First-principles data

GGA-PBEsol run on Pb6Se5Te [C2/m, No. 12] finished: G_VRH = 29.07 GPa, E_VRH = 73.41 GPa, Poisson's ratio (Voigt–Reuss–Hill average) = 0.263, polycrystalline P-wave velocity = 3.288 km s⁻¹, v_t (polycrystal) = 1.866 km s⁻¹
r²SCAN run on lead disulfide [Pa-3, No. 205], Al_Pb, 1-in-16 replacement finished: substitution energy E_sub = -0.10 eV
vdW-DF-C09 run on SbTeCl [P3m1, No. 156], V_Cl⁰, simulation box of 27 atoms (remark: doubtful) finished: total magnetic moment per cell = 0.237 μB, maximum atom-resolved spin moment = 0.039 μB
GGA-PBEsol run on TaPt8 [I4/mmm, No. 139], (001) surface plane, d_slab = 5.9 Å finished: work function = 5.42 eV
r²SCAN run on Ca3Mg4Sc [P4/mmm, No. 123], (110) surface plane, d_slab = 8.0 Å finished: work function = 3.27 eV
PBEsol+D3 run on Ba4Bi2O [P21/m, No. 11], V_O⁰, simulation box of 28 atoms finished: total magnetic moment per cell = 0.000 μB, maximum atom-resolved spin moment = 0.000 μB
r²SCAN run on ordered Al0.5Ga0.5N [Cm, No. 8] finished: computed band-gap energy = 3.25 eV
HSE run on CoPtCu2 [P4mm, No. 99], (110) surface plane, d_slab = 7.5 Å finished: work function = 4.64 eV
GGA-PBEsol run on brookite (titania), (010) surface plane, d_slab = 9.2 Å finished: electron affinity (EA) = 5.31 eV [measured: TiO2 (rutile, P42/mnm): electron affinity 3.9 eV (approximate)]
GGA-PBEsol run on Ti3NiS6 [R-3], Pt substituting for Ti (site 2 of 2), 16.7% Pt finished: D(E) averaged from about 0.4 eV below to about 0.4 eV above E_F = 0.502 states/eV per atom
PET-OMAD-S (machine-learned potential) run on RuPt5Pd4 [P4/mmm, No. 123] finished: K_0 = 244 GPa
optB88-vdW run on Ba8Bi5Se [I-4, No. 82], V_Ba⁰ (9-fold site), simulation box of 28 atoms finished: D(E) averaged from about 0.4 eV below to about 0.4 eV above E_F = 0.711 states/eV per atom
HSE06+D3 run on V2O5 [C2/m], sheet, 2 layers finished: electron affinity (EA) = 6.27 eV [measured: V2O5 (Pmmn): electron affinity 6.46 eV]
HSE run on 3R-LaCuO2, Cd_La, 1-in-8 replacement finished: computed largest gap near E_F = 3.382 eV, computed HOMO-LUMO energy gap ΔE_HL = 0.000 eV, total magnetic moment per cell = 1 μB, maximum atom-resolved spin moment = 0.138 μB
GGA-PBEsol run on Pt2AgSe4 [P2/m, No. 10], V_Ag⁰, simulation box of 28 atoms (remark: doubtful: the moment doesn't fit the electron count, so bands are partly filled on this k-mesh) finished: computed HOMO-LUMO energy gap ΔE_HL = 0.000 eV
r²SCAN run on Ta3Pd [Pm-3n, No. 223], Au_Pd, 1-in-8 replacement finished: D(E) averaged from about 0.4 eV below to about 0.4 eV above E_F = 0.977 states/eV per atom
DFT-LDA run on Ga6AlSn [P4/mmm, No. 123], V_Ga⁰ (next to 4 Al and 8 Ga), pure-element reservoirs, 32-atom supercell (remark: doubtful) finished: defect formation enthalpy ΔH_f = 0.05 eV
HSE06@PBE run on YGaAlN3 [Imm2] finished: computed band-gap energy = 2.73 eV
MACE-MPA-0 (machine-learned potential) run on CaO3 [Aea2] finished: ΔE_f = -1.61 eV atom⁻¹
HSE run on Hf2Nb2CN3 [P2/m], (110) surface, 13.3 Å film finished: D(E) averaged from about 0.2 eV below to about 0.2 eV above E_F = 0.268 states/eV per atom
rev-vdW-DF2 run on Ba4PoI4 [C2/m, No. 12], (001) surface plane, d_slab = 10.4 Å (remark: doubtful: it includes the strain energy of another functional's geometry) finished: surface energy per unit area = 0.21 J/m^2
DFT-LDA run on SrPtSb [P-6m2, No. 187] finished: D(E) averaged from about 0.2 eV below to about 0.2 eV above E_F = 0.510 states/eV per atom, average band velocity magnitude at E_F = 5.983 10⁵ m/s
r2SCAN+D3(BJ) run on Zn2In2PNO2 [Pm] finished: D(E) averaged from about 0.4 eV below to about 0.4 eV above E_F = 0.064 states/eV per atom
MS-B86bl run on BeZnS2 [I-42d], Ga substituting for Zn, 1 in 8 (remark: doubtful) finished: total magnetic moment per cell = 0.111 μB, maximum atom-resolved spin moment = 0.037 μB
HSE run on chalcopyrite AIS, Ti_In, 1-in-10 replacement (remark: doubtful: it includes the strain energy of another functional's geometry) finished: substitution energy E_sub = -1.54 eV
r²SCAN run on SrAu2AgZn2 [P-3m1, No. 164], Au_i⁰, pure-element reservoirs, 36-atom supercell (remark: doubtful) finished: defect formation enthalpy ΔH_f = 0.67 eV
GGA-PBEsol run on WTiSi3C5 [P3m1, No. 156], V_C⁰ (next to 3 Si and 1 W), simulation box of 40 atoms finished: D(E) averaged from about 0.4 eV below to about 0.4 eV above E_F = 0.276 states/eV per atom
HSE run on FePtNi2 [I4/mmm, No. 139] finished: D(E) averaged from about 0.2 eV below to about 0.2 eV above E_F = 0.290 states/eV per atom, spin polarization around the Fermi energy = -33.63 %, maximum atom-resolved spin moment = 3.519 μB
r²SCAN run on Rh2Ni3 [R-3m], (10-11) surface, 8.9 Å film (remark: doubtful) finished: surface energy per unit area = 2.39 J/m^2
HSE12 run on LuSn2 [Cmcm, No. 63], (001) surface plane, d_slab = 6.4 Å (remark: doubtful: it includes the strain energy of another functional's geometry) finished: surface energy per unit area = 1.06 J/m^2
GGA-PBEsol run on ordered Cd0.25Hg0.75Te [R3m, No. 160], (11-20) surface plane, d_slab = 9.2 Å (remark: doubtful: the cells may differ in a second way, such as a distortion that only some of them made, so their differences needn't come from the stated change) finished: computed minimum vertical band gap = 0.779 eV
r2SCAN+rVV10 run on InGa6P3As4 [R3m], Ge substituting for Ga (site 1 of 6), 1 in 18 (remark: doubtful) finished: total magnetic moment per cell = 0.375 μB, maximum atom-resolved spin moment = 0.059 μB